- zinc-blende beryllium sulfide: mBJ theoretical smallest direct gap 6.759 eV